Calculated properties

When ordered Ge0.25Si0.75 (space group Cm, #8) (-3% (001) biaxial strain, out-of-plane dimension fixed) is calculated with HSE06@PBE, the calculated band gap is 0.81 eV.
When NiFeTa2S2 (space group Pm, #6) is calculated with GGA-PBEsol (remark: doubtful: it includes the strain energy of another functional's geometry), the formation energy is -0.46 eV/atom.
When HfWCSi (space group R3m, #160) is calculated with MACE-MPA-0 (machine-learned potential), the formation energy is -0.35 eV/atom.
When Ag3LiH4F8 (space group R-3m, #166) (under an applied pressure of 3 GPa) is calculated with GGA-PBEsol (remark: doubtful), the hole mass (harmonic mean over directions) is 8.359 m_e.